[LDA] Cu2Mg3Pt3 (Immm): density of states within about 0.2 eV of the Fermi level = 0.357 states/eV per atom
[PBEsol] Cl6LiNaSn2 (R3): elastic constant C13 = 11.19 GPa, elastic constant C33 = 20.58 GPa, elastic constant C44 = 6.73 GPa, Poisson's ratio (Hill average) = 0.364, longitudinal speed of sound in a polycrystal = 2.743 km/s, transverse speed of sound in a polycrystal = 1.267 km/s
[PBE0-1/3] C16H8Se3 (P212121): theoretical band gap = 4.5 eV
[PBEsol] Ge6O8Si (F-43m) (remark: doubtful): hole mass (harmonic mean over directions) = 3.876 m_e
[PBEsol] Fe8V (I4/mmm), +0.75% biaxial strain in the (001) plane (remark: doubtful): lattice constant a = 8.424 Å, lattice constant c = 2.820 Å, density = 8.259 g/cm³, mean distance to the nearest neighbour = 2.430 Å, shortest distance from V to its first shell of neighbours = 2.437 Å, longest distance from V to its first shell of neighbours = 2.437 Å
[WC] Li3NaO4Pt (P1), Cm order with 54% unlike pairs (remark: doubtful: it includes the strain energy of another functional's geometry): energy relative to the Cm order with 58% unlike pairs = 50.40 meV/atom
[r²SCAN+D3(BJ)] C10H5ClO3 (P-1): mean electron effective mass = 6.61 electron masses
[HSE06] In2Pt4Sb2Ti3Zr (C2), on the lattice of ZrTi3Ni4In2Sb2: theoretical smallest direct gap = 1.497 eV, hole mass (harmonic mean over directions) = 0.732 m_e
[r2SCAN] InNi6Zn (P-6m2), spins ferromagnetic: formation energy = -0.1 eV per atom
[PET-OMat-S (machine-learned potential)] NbNiRuSi3 (R3m): lowest optical phonon at the zone centre (negative if imaginary) = 101.7 cm⁻¹
[PET-OMAD-S (machine-learned potential)] AlHfTi6 (P-6m2): volume = 17 Å³ per atom
[r2SCAN] Ta3W3Ti2 (Immm), at 8 GPa: volume = 16 Å³ per atom